{"formula": "zinc-blende GaAs", "sg": "F-43m", "case": "As on Ga's site next to a vacancy of Ga, charge 0, spin 1/2, about C1 symmetry, nucleus: As with 4 Ga at 2.45 to 2.47 Å, 4.05 Å from the atom with the most spin", "xc": "HSE06 hybrid DFT", "remark": "probably depends on the cell's size; the isotropic part lacks core polarization; in a test radical the isotropic part was over 25% off the all-electron value", "⁷⁵As isotropic hyperfine coupling constant a_iso [MHz]": 20.0, "⁷⁵As anisotropic hyperfine constant b (A∥ = a + 2b) [MHz]": 16.1}